Calculated properties

Compound & Space group & Case & Method & Remark & top zone-centre optical mode [cm⁻¹] \\
\hline
Sc2Zr2BiSb & I4mm & on the lattice of Sc2Ti2BiSb & DFT-r2SCAN & without LO-TO splitting & 248 \\
ordered GaP0.6Sb0.4 & R3m & +1.6% [11-20] uniaxial strain, lateral dimensions fixed & DFT-PBEsol & without LO-TO splitting & 350 \\
CuAg2C3N3S3 & Cm & ε_biax = +2.4% in the (001) plane & DFT-PBEsol & without LO-TO splitting & 2163 \\
Co2Sn3Pb & Fmm2 & at 6 GPa & DFT-r2SCAN & without LO-TO splitting & 235 \\
ScCuS2 & P3m1 & - & DFT-HSE06 & without LO-TO splitting & 369 \\
Pb3Zn2Te5 & I-4m2 & lattice fixed to that of Hg3Zn2Te5 & DFT-r2SCAN & without LO-TO splitting & 221 \\
Pb2HgSnTe4 & P4mm & - & DFT-PBEsol & without LO-TO splitting & 111 \\
KAuF4 & I4/mcm & - & DFT-r2SCAN & without LO-TO splitting & 585 \\
Ga2AlB3N2P4 & Cm & ε_biax = +1.5% in the (001) plane & DFT-HSE06 & without LO-TO splitting & 924 \\
B19 NbPt & - & - & optB86b-vdW & without LO-TO splitting & 211 \\
Sn5GeSi3C & Cm & at 0.5 GPa & DFT-PBEsol & without LO-TO splitting & 546 \\
NiPdIn4 & P4/mmm & - & DFT-HSE06 & without LO-TO splitting & 181 \\